Crystal, Theory, Remark, Result
Al(111) (Fm-3m)/AuSn(0001) (P6_3/mmc) stack, r2SCAN+rVV10, -, work of separation 1.88 J/m²
SiO2(100) (I-42d)/SrO(100) (Fm-3m) stack, r2SCAN+rVV10, -, work of separation 0.78 J/m²; interface dipole 1.83 eV
GeO2(10-10) (P3_121)/BaNiO3(10-10) (P6_3/mmc) stack, r2SCAN+rVV10, -, work of separation 1.03 J/m²; shortest distance across 1.83 Å; interface dipole 3.86 eV
W2C(010) (Pbcn)/Ca2Ge(001) (Pnma) stack, r2SCAN+rVV10, this method failed a lab check: work of separation, work of separation 2.49 J/m²
Cu2SnTe3(010) (Imm2)/Mo2N(101) (I4_1/amd) stack, r2SCAN+rVV10, -, work of separation 2.30 J/m²; contact potential 0.63 eV
NiS(11-20) (R3m)/SiC(110) (F-43m) stack, r2SCAN+rVV10, this method failed a lab check: work of separation, work of separation 2.02 J/m²
Bi2Ti4O11(100) (C2/c)/SiO2(100) (I-42d) stack, r2SCAN+rVV10, -, work of separation 0.13 J/m²; shortest distance across 2.66 Å; interface dipole 0.21 eV
PtAl(100) (P2_13)/AlP(100) (F-43m) stack, r2SCAN+rVV10, this method failed a lab check: work of separation, work of separation 1.76 J/m²
CuAu(101) deposited on α-silicon nitride-structured Si3N4(10−10), r2SCAN+rVV10, this method failed its lab check, work of separation 1.30 J/m²; work of adhesion (at most twice the metal's surface energy) 1.30 J/m²; contact angle 94 degrees
I41md NbAs(001) on I41/amd TiO2(112), r2SCAN+rVV10, this method failed a lab check: work of separation, work of separation 0.56 J/m²
BaAu2P4(001) (Fddd)/SnTe(110) (Fm-3m) stack, r2SCAN+rVV10, -, work of separation 0.66 J/m²; shortest distance across 2.97 Å; interface dipole -2.29 eV
TaP(001) (I4_1md)/Ba2ZrS4(001) (I4/mmm) stack, r2SCAN+rVV10, this method failed a lab check: work of separation, work of separation 0.50 J/m²
BaAgSb(11-20) (P6_3/mmc)/Sr3P4(100) (Fdd2) stack, r2SCAN+rVV10, -, work of separation 0.68 J/m²; interface dipole 0.06 eV
Ni3Sn4(100) (C2/m)/Ag3Sn(100) (Pmmn) stack, r2SCAN+rVV10, the work of separation and contact potential missed their lab checks, work of separation 1.66 J/m²; contact potential -0.04 eV
MoP(10-11) (P-6m2)/NiS(11-20) (R3m) stack, r2SCAN+rVV10, -, work of separation 2.47 J/m²; shortest distance across 2.27 Å; contact potential -1.30 eV
ScAl3N4(010) (Cm) [wurtzite (11-20)]/Si2N2O(100) (Cmc2_1) stack, r2SCAN+rVV10, -, work of separation 3.19 J/m²; interface dipole -0.79 eV
AgCd2GaS4(100) (Pmn2_1)/BiPO4(10-10) (P3_121) stack, r2SCAN+rVV10, -, work of separation 0.90 J/m²; interface dipole -0.04 eV
R-3m Ba3Nb2O8(0001) on R-3c InF3(01-12), r2SCAN+rVV10, -, work of separation 0.56 J/m²; shortest distance across 2.09 Å; interface dipole -2.38 eV
Pm-3m NdB6(111) on I41md NbAs(001), r2SCAN+rVV10, the work of separation and contact potential missed their lab checks, work of separation 1.21 J/m²; contact potential -0.31 eV
I-42d SiO2(110) on Fm-3m CdF2(111), r2SCAN+rVV10, -, work of separation 0.68 J/m²; interface dipole 0.82 eV
Pm-3m HoRh(110) on Ia-3d Y3Al5O12(110), r2SCAN+rVV10, this method failed a lab check: work of separation, work of separation 2.80 J/m²
Ta2C(10-10) (P-3m1)/NbP(001) (I4_1md) stack, r2SCAN+rVV10, the work of separation and contact potential missed their lab checks, work of separation 3.76 J/m²; contact potential 0.61 eV
NbN(100) (Fm-3m)/In2O3(100) (Ia-3) stack, r2SCAN+rVV10, this method failed a lab check: work of separation, work of separation 1.54 J/m²
CuS(0001) (P6_3/mmc)/AlInP2(112) (P-4m2) [zincblende (110)] stack, r2SCAN+rVV10, this method failed a lab check: work of separation, work of separation 0.63 J/m²
"InGaP2(001) (P-4m2) [zincblende (100)]/GaAs(100) (F-43m) stack, fit 2", r2SCAN+rVV10, -, work of separation 2.50 J/m²
Hf3AlN(010) (Cmcm)/NbAs(001) (I4_1md) stack, r2SCAN+rVV10, the work of separation and contact potential missed their lab checks, work of separation 3.35 J/m²; contact potential -0.24 eV
Na(110) on LiAlO2(100) (γ-LiAlO2 structure), r2SCAN+rVV10, this method failed a lab check: a work of adhesion's change between two substrates, work of separation 0.35 J/m²; work of adhesion (at most twice the metal's surface energy) 0.35 J/m²; contact angle 72 degrees
NaF(100) (Fm-3m)/SiO2(001) (P4_12_12) stack, r2SCAN+rVV10, -, work of separation 0.27 J/m²; interface dipole -1.15 eV
I4/mmm MoSi2(001) on F-43m BAs(100), r2SCAN+rVV10, this method failed a lab check: work of separation, work of separation 1.94 J/m²
"AgAlSe2(101) (I-42d)/MgGeAs2(101) (I-42d) stack, fit 2", r2SCAN+rVV10, -, work of separation 0.77 J/m²; interface dipole 0.59 eV
I41md NbP(001) on F-43m GaN(110), r2SCAN+rVV10, this method failed a lab check: work of separation, work of separation 1.96 J/m²
Cr(110) deposited on LiGaO2(100), r2SCAN+rVV10, this method failed a lab check: a work of adhesion's change between two substrates, work of separation 1.72 J/m²; work of adhesion (at most twice the metal's surface energy) 1.72 J/m²; contact angle 117 degrees